DFT results

fully strained Al₀.₂₅Ga₀.₇₅As epilayer on GaAs(001), Ga atom (bonded to 4 As at 2.44 to 2.49 Å; 2.5 Å from the defect's centre; 6.3 Å into the Al0.25Ga0.75As from the interface) at interstitial H (charge -1; 4.8 Å into the Al0.25Ga0.75As from the interface) in a stack | HSE06 ΔSCF (remark: atoms' shifts narrowly missed their lab check; one small model of the interface; the alloy is an ordered stand-in) | core-level Ga 2p binding-energy shift (relative to the same atom without the defect): -0.37 eV
amorphous Al2O3 on β-Ga2O3(-201), Ga atom (bonded to 1 H at 1.58 Å and 3 O at 1.88 to 1.93 Å; bonded to the added H; 0.2 Å into the β-Ga2O3 from the interface) at interstitial H (charge -1; 1.1 Å into the amorphous Al2O3 from the interface) in a stack | r²SCAN ΔSCF on HSE06 geometries (remark: atoms' shifts narrowly missed their lab check; one small model of the interface; the glass has partly ordered) | core-level Ga 2p binding-energy shift (relative to the mean line inside the β-Ga2O3 without the defect): -0.99 eV